A15 Fe (space group Pm-3n)
functional: GGA-PBEsol
remark: without LO-TO splitting
maximum zone-center phonon frequency (no LO-TO splitting): 371 cm^-1

Th3As4 (space group R-3m)
functional: GGA-PBEsol
remark: without LO-TO splitting
maximum zone-center phonon frequency (no LO-TO splitting): 189 cm^-1

NbTiSe4 (space group P2/m), biaxial ε∥ = -2%, (001) plane
functional: rVV10
remark: without LO-TO splitting
maximum zone-center phonon frequency (no LO-TO splitting): 299 cm^-1

Al2GaBSb4 (space group R3m)
functional: PET-OMat-S (machine-learned potential)
remark: without LO-TO splitting
maximum zone-center phonon frequency (no LO-TO splitting): 517 cm^-1

Hg7S2Se2Te3 (space group R3m)
functional: Stillinger-Weber (force field)
remark: without LO-TO splitting
maximum zone-center phonon frequency (no LO-TO splitting): 327 cm^-1

CuAuBa2 (space group Fm-3m), same cell size and shape as Ca2AuCu
functional: GGA-PBEsol
remark: without LO-TO splitting
maximum zone-center phonon frequency (no LO-TO splitting): 144 cm^-1

InAu2Ca (space group P4/mmm)
functional: GGA-PBEsol
remark: without LO-TO splitting
maximum zone-center phonon frequency (no LO-TO splitting): 201 cm^-1

GaInAg2SSe3 (space group P1)
functional: r²SCAN
remark: without LO-TO splitting
maximum zone-center phonon frequency (no LO-TO splitting): 326 cm^-1

SnPb3STe3 (space group R3m), uniaxial [0001] strain of +2%
functional: GGA-PBEsol
remark: doubtful: differences from other cells or methods may come from unequal k-meshes, smearings or other settings; without LO-TO splitting
maximum zone-center phonon frequency (no LO-TO splitting): 181 cm^-1

yttrium selenide fluoride (YSeF) (space group P63/mmc)
functional: GGA-PBEsol
remark: without LO-TO splitting
maximum zone-center phonon frequency (no LO-TO splitting): 345 cm^-1

LuCaS2 (space group P63/mmc)
functional: PET-OMAD-S (machine-learned potential)
remark: without LO-TO splitting
maximum zone-center phonon frequency (no LO-TO splitting): 282 cm^-1

SnGe4Se4Te (space group R3m), biaxial ε∥ = +1.5%, (0001) plane
functional: GGA-PBEsol
remark: without LO-TO splitting
maximum zone-center phonon frequency (no LO-TO splitting): 180 cm^-1

Ni3PtSr2 (space group R-3m)
functional: GGA-PBEsol
remark: without LO-TO splitting
maximum zone-center phonon frequency (no LO-TO splitting): 205 cm^-1

Sn3Si4C3 (space group R3m), biaxially strained by +3% in the (0001) plane, cell otherwise fixed
functional: GGA-PBEsol
remark: without LO-TO splitting
maximum zone-center phonon frequency (no LO-TO splitting): 824 cm^-1

SnAl4SiTe2 (space group I-4), same cell size and shape as Al4SnSiSe2
functional: GGA-PBEsol
remark: without LO-TO splitting
maximum zone-center phonon frequency (no LO-TO splitting): 486 cm^-1

GeSeS (space group P2/m)
functional: DFT-LDA
remark: without LO-TO splitting
maximum zone-center phonon frequency (no LO-TO splitting): 349 cm^-1

AuGeAs2 (space group C2/m), at p = 10 GPa
functional: GGA-PBEsol
remark: without LO-TO splitting
maximum zone-center phonon frequency (no LO-TO splitting): 217 cm^-1

SnMg3Se4 (space group P4/mmm)
functional: GGA-PBEsol
remark: without LO-TO splitting
maximum zone-center phonon frequency (no LO-TO splitting): 253 cm^-1

InKO2 (space group R-3m), same cell size and shape as KLuO2
functional: optB88-vdW
remark: without LO-TO splitting
maximum zone-center phonon frequency (no LO-TO splitting): 470 cm^-1

IrMn2B2 (space group Cmmm)
functional: r²SCAN
remark: without LO-TO splitting
maximum zone-center phonon frequency (no LO-TO splitting): 773 cm^-1

Au4V (space group I4/mmm), biaxial ε∥ = +3%, (001) plane
functional: MACE-MPA-0 (machine-learned potential)
remark: without LO-TO splitting
maximum zone-center phonon frequency (no LO-TO splitting): 190 cm^-1

SnSrSSe (space group Pmm2)
functional: r²SCAN
remark: without LO-TO splitting
maximum zone-center phonon frequency (no LO-TO splitting): 211 cm^-1

PbCs2I4 (space group C2/m)
functional: HSE
remark: without LO-TO splitting
maximum zone-center phonon frequency (no LO-TO splitting): 91 cm^-1

GaSbO3 (space group R3m)
functional: MACE-MPA-0 (machine-learned potential)
remark: without LO-TO splitting
maximum zone-center phonon frequency (no LO-TO splitting): 642 cm^-1